triclinic K2Mg(SO4)2·2H2O [P-1, No. 2] by DFT (r2SCAN) → mean Bader charge (K) 0.89 e, mean Bader charge (Mg) 1.79 e, mean Bader charge (H) 0.64 e, mean Bader charge (S) 4.08 e, mean Bader charge (O) -1.43 e
cubic SrCaPtAg [F-43m, No. 216] by DFT (r2SCAN) → mean Bader charge (Sr) 1.31 e, mean Bader charge (Ca) 1.36 e, mean Bader charge (Pt) -1.76 e, mean Bader charge (Ag) -0.92 e
orthorhombic Sc3ZnN [Imma, No. 74] by DFT (r2SCAN) → mean Bader charge (Sc) 1.49 e, mean Bader charge (Zn) -2.42 e, mean Bader charge (N) -2.05 e
rhombohedral Na3EuF6 [R-3, No. 148] by DFT (r2SCAN) → mean Bader charge (Na) 0.90 e, mean Bader charge (Eu) 2.28 e, mean Bader charge (F) -0.83 e